First-principles data

## Hf-Mn-Ir compound Hf₃MnIr₂ [P4/mmm], (110) surface plane, d_slab = 9.2 Å
DFT-r2SCAN results
D(E) averaged from about 0.2 eV below to about 0.2 eV above EF: 0.426 states/eV per atom
degree of spin polarisation around EF: -16.53 %
highest spin moment of any atom: 3.857 Bohr magnetons

## SrTcO₃ (strontium technetium oxide) [C2/m], Bi_Tc, 1 out of 6
r2SCAN+D3(BJ) results
substitution energy: 3.31 eV

## Ba₄RhO₆ (barium rhodium oxide) [I4/mmm]
DFT-r2SCAN results
D(E) averaged from about 0.4 eV below to about 0.4 eV above EF: 0.356 states/eV per atom

## Sn₂GeSi [P2₁/m]
DFT (LDA) results
remark: doubtful: it includes the strain energy of another functional's geometry
enthalpy of formation: 0.08 eV atom⁻¹

## Al2Ge2O7 [P21/c]
DFT-PBEsol results
enthalpy of formation: -2.29 eV atom⁻¹

## CrTiTaC₃ (chromium titanium tantalum carbide) [Cm], Mn_Cr (site 2 of 2), 1 out of 4
DFT-PBEsol results
remark: doubtful: the cells may differ in a second way, such as a distortion that only some of them made, so their differences needn't come from the stated change
average of the 6 shortest interatomic distances from the doping site: 2.058 angstrom

## ditantalum silicide [I4/mcm], Mg_Si, doped with 12.5% magnesium
v2-sregTM results
D(E) averaged from about 0.4 eV below to about 0.4 eV above EF: 0.599 states/eV per atom

## Zr2TiN2 [C2/m]
optPBE-vdW results
D(E) averaged from about 0.4 eV below to about 0.4 eV above EF: 0.454 states/eV per atom

## φ-AgIn₂, Hg_In, 1 out of 16
DFT-r2SCAN results
D(E) averaged from about 0.4 eV below to about 0.4 eV above EF: 0.356 states/eV per atom

## CsLi2H6N3 [Cmcm], Ge substituting for N (5-fold site), 1 in 12
PBEsol+SOC results
net spin magnetisation per cell: 0.999 Bohr magnetons
highest spin moment of any atom: 0.307 Bohr magnetons
maximum magnitude of the site-projected orbital moment: 0.000 Bohr magnetons

## LiUN₂ (lithium uranium nitride) [I4₁/amd], (001) surface plane, d_slab = 8.3 Å
PBEsol+SOC results
remark: doubtful
surface formation energy: 0.97 J/m^2

## Ni4ZnO5, (001) film, about 7 Å thick ({110} on the underlying cubic axes), with Mn for the outermost Ni
PBEsol+U results
VBM depth below vacuum: 4.12 eV

## BaAu₆Ge (barium gold germanide) [R-3m]
r2SCAN+D3(BJ)-ATM results
D(E) averaged from about 0.2 eV below to about 0.2 eV above EF: 0.318 states/eV per atom

## Ti2Rh [I4/mmm], Sb substituting for Ti, 25% Sb
LAK results
D(E) averaged from about 0.4 eV below to about 0.4 eV above EF: 0.655 states/eV per atom

## (010) Ga₂SSeTe surface [Cc], d_slab = 13.7 Å
sX-LDA results
conduction band minimum below the vacuum level: 4.64 eV

## Cu₂Bi₂O₂SSe [P4mm], free-standing 2D crystal, 3 ML
r2SCAN+D3(BJ) results
remark: doubtful
vacuum work function: 6.28 eV